Computed values

Formula, Symmetry, System, Theory, Remark, Surface energy σ [J/m²]
LaKTeSe(0001) slab, "R3m, rhombohedral", -, r²SCAN+rVV10, -, 0.51
WSi2, Cccm, (001) surface, r²SCAN, -, 2.26
Mg2Sn5Te8, P-3m1, (10-10) surface, r²SCAN, -, 0.19
SnPbKRbBr2Cl4(1-10) slab, "P-1, triclinic", -, r²SCAN+rVV10, -, 0.23
V4Ga6Ca5O24(101) slab, "I4122, tetragonal", -, r²SCAN, may be polar, 1.43
RuGd2O6(02-21) slab, "P-3, trigonal", -, r²SCAN, perhaps lowered by a distortion, 0.84
Na7O2(PO4), Cm, (010) surface, PBEsol, -, 0.63
Al9InMg5Te20(212) slab, "I-4, tetragonal", -, r²SCAN+rVV10, -, 0.56
AlPt9(10-2) slab, "P-1, triclinic", -, r²SCAN, -, 1.61
β-zinc tetraborate(110) slab, -, -, r²SCAN, -, 0.63
NaCl-type scandium monoxide(211) slab, -, -, PBEsol, -, 1.42
TaCu5Pm2Ba4O14(101) slab, "P4/mbm, tetragonal", -, r²SCAN, -, 1.27
Ir2Co5(112) slab, "C2/m, monoclinic", -, r²SCAN, -, 2.20
Ir4Y5Ge10(111) slab, "P4/mbm, tetragonal", -, r²SCAN, -, 1.46
TiO(NO3)2 (titanyl nitrate), "I212121, orthorhombic", (100) surface, r²SCAN+U+rVV10, perhaps lowered by a distortion, 0.34
half-Heusler CoNbSb(331) slab, -, -, r²SCAN, -, 1.22
MgMo9Zn7Al18Ge, P1, (-221) surface, r²SCAN, -, 1.73
Ga3PtNi2(106) slab, "P212121, orthorhombic", spin polarisation off, r²SCAN, -, 1.48
Fe7Mn2Si3(001) slab, "Cmcm, orthorhombic", -, r²SCAN, -, 1.91
Ba11Ca7B12N24, C2/m, (20-1) surface, r²SCAN+rVV10, perhaps lowered by a distortion, 1.46
MgTiO3 (magnesium titanate), "P21/c, monoclinic", (112) surface, r²SCAN, -, 1.04
Ir2Rh5Ta4Hf2Sb7(1-10) slab, "P1, triclinic", -, r²SCAN, may be polar, 1.75
OsRuTe4(101) slab, "P2/m, monoclinic", -, r²SCAN+rVV10, -, 1.36
Cs4CdSb4As10, C2, (11-2) surface, r²SCAN+rVV10, perhaps lowered by a distortion, 0.19
olivine-type calcium thiosilicate(210) slab, -, -, r²SCAN, -, 0.65
Cs12Ag5BiCuTa5Te20Se4, F222, (031) surface, r²SCAN+rVV10, -, 0.20
Bi2Mg2Ba(01-12) slab, "P-3m1, trigonal", -, r²SCAN+rVV10, -, 0.63
Rh3Ni13Mg6Si7(11-26) slab, "R3m, rhombohedral", spin polarisation off, r²SCAN, -, 1.95
K15Ga7Al8O28NH2F3(001) slab, "P1, triclinic", -, r²SCAN, perhaps lowered by a distortion, 0.65
AlNiCu2(111) slab, "P4mm, tetragonal", spin polarisation off, r²SCAN, -, 1.79
CaSe (calcium selenide), "P63/mmc, hexagonal", (11-24) surface, r²SCAN, -, 0.67
AlGa2Ni4Si4P(111) slab, "P-42m, tetragonal", spin polarisation off, r²SCAN, -, 1.23